DFT results

At the PBE level, ordered Ge0.5Si0.5O2 (C2) (biaxially strained by -3.6% in the (001) plane, cell otherwise fixed) shows a conduction-band effective mass of 0.58 m₀.